According to SevenNet-l3i5 (machine-learned potential), tetragonal Ti-Ag-In compound Ti2AgIn in P4/mmm has a G_VRH of 31.06 GPa, an E_VRH of 84.77 GPa, a second-order elastic constant C11 of 124.2 GPa, a second-order elastic constant C12 of 96.81 GPa, a second-order elastic constant C13 of 91.51 GPa and a second-order elastic constant C33 of 131.6 GPa. At the PET-OMAD-S (machine-learned potential) level, tetragonal Na-Rb-Au compound NaRbAu2 in P4/mmm shows a G_VRH of 9.45 GPa, an E_VRH of 24.77 GPa, a second-order elastic constant C11 of 25.01 GPa, a second-order elastic constant C12 of 21.19 GPa, a second-order elastic constant C13 of 13.60 GPa and a second-order elastic constant C33 of 53.60 GPa. According to SevenNet-l3i5 (machine-learned potential), monoclinic B3InN4 in Cm has a G_VRH of 80.19 GPa, an E_VRH of 205.2 GPa, a ν_VRH of 0.279, an aggregate compressional wave velocity VP of 7.512 km s⁻¹, a transverse sound velocity vt of the polycrystalline aggregate of 4.158 km s⁻¹ and a Debye temperature from elastic wave velocities of 660.7 K. At the HSE12s level, rhombohedral Zr-V-Al compound Zr2VAl3 in R-3m (remark: doubtful) shows a G_VRH of 96.71 GPa, an E_VRH of 226.5 GPa, a second-order elastic constant C11 of 234.5 GPa, a second-order elastic constant C12 of 50.50 GPa, a second-order elastic constant C13 of 55.10 GPa and a second-order elastic constant C33 of 243.0 GPa.